Simulation summary

r2SCAN+rVV10 gives the band of the twist of SiH2 bonded to C and Ge (mixed with the rock of CH3 bonded to Si; one mode per cell) at the reacting site after the step SiH3CH3(g) → SiH2CH3* + H* (at the two atoms of one dimer (bare Si and bare Ge)) on clean Si(001)-2×1 (2.4 nm² cell) (remark: the product may have lower forms) a fraction of the band's vibrational character from the assigned motion of 71 %.

r2SCAN+rVV10 predicts that the band of the rock of CH3 bonded to N (mixed with the antisymmetric N-C stretch of CH3 bonded to N; the 4th highest in wavenumber of 4 such; one mode per cell) at the reacting site after the step O-H* + SiMe2(NMe2)2 → O-SiMe2(NMe2)* + HNMe2 on low-cristobalite SiO₂(101) (single-silanol coverage: 4.9 nm⁻²) (1.6 nm² per periodic cell) (remark: the product may have lower forms) has a fraction of the band's vibrational character from the assigned motion of 66 %.

r2SCAN+rVV10 gives the band of the torsion of NH2 bonded to Al (mixed with the wag of NH2 bonded to Al; the lower in wavenumber of 2 such; one mode per cell) on AlN(0001) with Al on-top site coverages θ(NH₂) = 0.75 and θ(NH₃) = 0.25 (1.0 nm² per periodic cell) (remark: the slab has an unscreened polarization field) a fraction of the band's vibrational character from the assigned motion of 57 %.

r2SCAN+rVV10 gives the band of the twist of NH2 bonded to Hf and Si (mixed with the rock of NH2 bonded to Hf and Si; the lower in wavenumber of 2 such; one mode per cell) at the reacting site after the step N-HfCl3* + NH3 → N-HfCl2(NH2)* + HCl (earlier: HfCl4 binds at N-H and loses Cl as HCl) on β-Si₃N₄(0001) (NH₂: 6.0 nm⁻², NH: 6.0 nm⁻²) (1.5 nm² per periodic cell) (remark: the product may have lower forms) a fraction of the band's vibrational character from the assigned motion of 74 %.

r2SCAN+rVV10 predicts that the band of the umbrella of CH3 bonded to N (mixed with the antisymmetric deformation of CH3 bonded to N; 2 modes per cell) at the reacting site before the step NMe2* + H* → HNMe2 (earlier: HNMe2 dissociates at a bond to H) on Ru(0001) (clean) (1.0 nm² per periodic cell) has a fraction of the band's vibrational character from the assigned motion of 77 %.

r2SCAN+rVV10 gives the band of the rock of CH3 bonded to C (mixed with the rock of CH2 bonded to C and N; the 3rd highest in wavenumber of 4 such; one mode per cell) at the reacting site after the step Ge-H* + Hf(NEtMe)4 → Ge-Hf(NEtMe)3* + HNEtMe on H/Ge(100)-(2×1) at 1 ML coverage (one H on each dimerized Ge) (1.3 nm² per periodic cell) (remark: the product may have lower forms) a fraction of the band's vibrational character from the assigned motion of 46 %.

r2SCAN+rVV10 predicts that the band of the torsion of OH bonded to Hf (mixed with the Hf-O stretch of OH bonded to Hf; 4 modes per cell) at the reacting site before the step O-H* + HfI4 → O-HfI3* + HI on hydroxylated (1̄11)-oriented monoclinic HfO₂ surface with 2.3 × 10¹⁴ terminal and 2.3 × 10¹⁴ bridging OH per cm² (1.3 nm² per periodic cell) (remark: less sure, as it couples to atoms that were held) has a fraction of the band's vibrational character from the assigned motion of 52 %.

r2SCAN+rVV10 predicts that the band of the skeletal bend at Al bonded to six O (mixed with the antisymmetric Al-O stretch of O bonded to two Al and Hf; skeletal bend at Hf bonded to six O; one mode per cell) at the reacting site after the step O-H* + Hf(OMe)4 → O-Hf(OMe)3* + MeOH on OH-terminated α-Al₂O₃(0001) with 15.3 bridging OH nm⁻² (1.4 nm² per periodic cell) (remark: the product may have lower forms; less sure, as it couples to atoms that were held) has a fraction of the band's vibrational character from the assigned motion of 21 %.